Calculated properties

| Compound | Case | Method | Remark | Stable charge state throughout the Si band gap [e] |
|---|---|---|---|---|
| oxygen vacancy near the interface of silicon (111) with SiO2 | 2.2 Å from interface 2 in a-SiO2, coordinated by 2 Si | TASK | one site in one model; shallow levels aren't counted | 0.00 |
| an O vacancy near the interface of Hf0.5Zr0.5O2/SiO2 on Si(001) | 1.3 Å into the amorphous SiO2 from interface 4, the lower (001) face of Si against SiO2, at a site bonded to 2 Si | HISS | one site in one model; shallow levels aren't counted | 0.00 |
| B_Si–H complex near the Si(001)/Si3N4 interface | located in Si, interface 1 at a distance of 0.7 Å | TASK | one site in one model; shallow levels aren't counted; includes a wider rearrangement of the stack | 0.00 |
| interstitial O near the interface of HfSiO4 on Si(001) | 0.5 Å into the Si from interface 2, the lower (001) face of Si against HfSiO4, bonded to 3 Si at charge +2, bonded to 2 Si at charge -2 | HISS | one site in one model; shallow levels aren't counted | 0.00 |
| Si dangling bond backed by N_2O, with added S, in the interface region of Si4O5N2 on a Si(001) substrate | at a depth of 4.1 Å in amorphous Si4O5N2 from interface 1 | r²SCAN | one site in one model; shallow levels aren't counted; a lower structure may be missing; the passivant also bonds to other atoms | -1 |
| Se on the N site of a two-Si-coordinated N dangling bond near the Si2N2O/Si(001) interface | at a depth of 0.4 Å in amorphous Si2N2O from interface 1 | HSE06 | one site in one model; shallow levels aren't counted | 0.00 |